r²SCAN predicts that an arsenic substitutional on phosphorus (As_P) (site 4 of 4) in Zr7P4 [P-1] (1/16 substitution) has an a-axis lattice constant of 3.633 angstrom, a cell length b of 8.143 angstrom, a c lattice constant of 14.84 angstrom, an average nearest-neighbor distance at the 8-coordinate dopant site of 2.798 angstrom and a relative change in mean atomic volume of 0.439 %.
HSE06 predicts that a cobalt substitutional on gallium (Co_Ga) (4-fold site) in Ca2Ga2O5 [Ima2] (x_Co = 25%) has an a-axis lattice constant of 14.65 angstrom, a cell length b of 5.549 angstrom, a c lattice constant of 5.365 angstrom, an average nearest-neighbor distance at the 4-coordinate dopant site of 1.867 angstrom and a relative change in mean atomic volume of 0.059 %.
r²SCAN+D3(BJ) predicts that Hf4ZrS5Se5 [Cm] has an a-axis lattice constant of 13.68 angstrom, a cell length b of 3.701 angstrom and a c lattice constant of 14.15 angstrom.
r²SCAN predicts that Hf4RhCu [P4/mmm] has an a-axis lattice constant of 3.211 angstrom and a c lattice constant of 10.84 angstrom.
r²SCAN predicts that a nickel substitutional on gold (Ni_Au) in Ba5Rh2Au [Fmmm] (1/4 substitution) has an a-axis lattice constant of 11.81 angstrom, a cell length b of 11.82 angstrom, a c lattice constant of 15.58 angstrom, an average nearest-neighbor distance at the 10-coordinate dopant site of 3.610 angstrom and a relative change in mean atomic volume of -0.859 %.
r²SCAN predicts that Mg3Y3PtPd2 [P31m] has an a-axis lattice constant of 7.378 angstrom and a c lattice constant of 4.114 angstrom.
HSE06 predicts that B substituting for Ga (site 2 of 2) in Ga4AlN5 [Imm2] (25% B) has an a-axis lattice constant of 3.036 angstrom, a cell length b of 15.18 angstrom, a c lattice constant of 4.313 angstrom, an average nearest-neighbor distance at the 4-coordinate dopant site of 1.667 angstrom and a relative change in mean atomic volume of -11.03 %.
HSE06 gives SrMg2CrN4 [Pmn2_1] an a-axis lattice constant of 7.202 angstrom, a cell length b of 5.596 angstrom, a c lattice constant of 5.377 angstrom, a volumetric mass density of 3.743 g/cm3, an average distance from each atom to its closest neighbor of 1.902 angstrom and a min. internuclear distance of 1.704 angstrom.
r²SCAN gives TaNb2C3 [C2/m] an a-axis lattice constant of 5.481 angstrom, a cell length b of 9.493 angstrom and a c lattice constant of 5.482 angstrom.
r²SCAN gives VCr4Al [F-43m] an a-axis lattice constant of 6.676 angstrom.
r²SCAN predicts that an indium substitutional on aluminum (In_Al) in Sc2Al [P6_3/mmc] (x_In = 25%) has an a-axis lattice constant of 4.930 angstrom, a c lattice constant of 6.205 angstrom, an average nearest-neighbor distance at the 11-coordinate dopant site of 3.132 angstrom and a relative change in mean atomic volume of 2.195 %.
r²SCAN+D3(BJ) predicts that WMoSSe2Te [P3m1] has an a-axis lattice constant of 3.320 angstrom and a c lattice constant of 26.33 angstrom.
r²SCAN gives Pb substituting for Al (site 1 of 2) in Ga3AlP4 [P3m1] (1 in 6) an a-axis lattice constant of 3.872 angstrom, a c lattice constant of 25.50 angstrom, an average nearest-neighbor distance at the 4-coordinate dopant site of 2.667 angstrom and a relative change in mean atomic volume of 1.728 %.
r²SCAN predicts that a gallium substitutional on iron (Ga_Fe) (next to 9 Fe and 3 Mn) in MnFe2Co2 [P3m1] (x_Ga = 25%) has an a-axis lattice constant of 2.628 angstrom, a c lattice constant of 20.56 angstrom, an average nearest-neighbor distance at the 12-coordinate dopant site of 2.644 angstrom and a relative change in mean atomic volume of 1.936 %.
PBEsol predicts that ordered Mg0.5Zn0.5S [Cm] has an a-axis lattice constant of 12.90 angstrom, a cell length b of 3.880 angstrom, a c lattice constant of 6.759 angstrom, a volumetric mass density of 3.065 g/cm3, an average distance from each atom to its closest neighbor of 2.353 angstrom and a β angle of the conventional unit cell of 99.84 deg.
r²SCAN gives ZrPd2Ag [P4/mmm] an a-axis lattice constant of 3.446 angstrom and a c lattice constant of 5.790 angstrom.